DFT results

Formula & Case & Functional & Remark & Result \\
\hline
gas-phase dissociation Ru(CO)4(NMe3)⁻ (in loosely held pieces) → Ru(CO)4⁻ + NMe3 & - & ωB97M-V//ωB97X-D3(BJ) & not checked against measurements & fragmentation energy at 0 K 0.20 eV \\
3-layer stack of WSi2N4 in AbBcBbA BcCaCcB CbBaBbC stacking & stacking notation starts at the bottom, capitals mark anions & rev-vdW-DF2 & not checked against measurements & average electrostatic potential at the atoms of layer 2 relative to those of layer 1 (layers numbered from the bottom) 141.4 mV; average electrostatic potential at the atoms of layer 3 relative to those of layer 2 (layers numbered from the bottom) -0.6 mV \\
monoclinic hafnium(IV) oxide & As dopant on an O site (As$_\text{O}$), O site with 3 Hf ligands, mean bond length 2.08 Å, net spin moment 0 μB when the charge is +3 and 1 μB when it is +2, metastable geometry at charge +3 & r2SCAN & it has rearranged away from the named sites; one charge is never the lowest (negative U) & mass-weighted displacement ΔQ between charge states +3 and +2 5.67 amu^½ Å; largest atomic displacement between the +3 and +2 charge states 0.48 Å \\
pyridine adsorbed on bare Ir(111) & coverage 0.98 per nm², intact & r2SCAN+rVV10 & - & shortest interfacial C-Ir bond, adsorbate C to substrate Ir 2.17 Å; shortest interfacial N-Ir bond, adsorbate N to substrate Ir 2.14 Å; largest change in carbon-carbon bond length on adsorption 0.087 Å; largest C-N bond length change upon adsorption 0.065 Å \\
4H-carborundum & interstitial H atom paired with a vanadium dopant on a Si site, 4H polytype, charge state +1, C1 symmetry, close to Cs & PBEsol at r2SCAN's lattice & - & hydrogen–carbon bond distance in the defect center 1.119 Å \\
amorphous-phase Al$_{2}$O$_{3}$, θ(F) = 7.2 nm⁻² & reaction Al(HCOO)3* → Al vacancy + Al(HCOO)3(g) at a top Al atom (originally bonded to 2 O and 2 F), 1.11 nm² surface cell & rev-vdW-DF2//r2SCAN+rVV10 & not checked against measurements; one patch of a glass that a learned potential made; the surface is metastable, as it has a lower form & etch product desorption energy 3.06 eV \\
tetragonal (P42/nmc) HfO2 with Al on 12.5% of the cation sites, Ce on 6.25% of the cation sites and compensating vacancies on 3.12% of the O sites & stress-free, one quasi-random Hf26Al4Ce2O62 cell & LDA & the same calculation in r2SCAN+rVV10 missed its lab check; the tetragonal cell is distorted, and is tetragonal only on average & average clamped static dielectric constant 25.5; lowest eigenvalue of the clamped static dielectric tensor 20.2; intermediate principal static dielectric constant (strain-clamped) 26.4; greatest principal value of the static relative permittivity tensor at zero strain change 29.8 \\
amorphous InGaZnO4 & Zn atom (neighbours O at 1.91, 1.96 and 2.02 Å; H at 1.76 Å; nearest metal Ga at 2.93 Å; 1.76 Å from the defect) at an O vacancy holding one H (charge +1; as H on metal; the missing O was bonded to 2 In, 1 Ga and 1 Zn; nearest metals In at 2.0 Å, Zn at 2.1 Å, Ga at 2.2 Å, In at 2.8 Å and Zn at 3.2 Å) & LAK ΔSCF on r2SCAN geometries & not checked against measurements; a learned potential made the glass; without the cell's charged background, about 0.2 eV higher per unit of positive charge & zinc 2p core-level binding energy minus its mean value in the film without defects 0.32 eV \\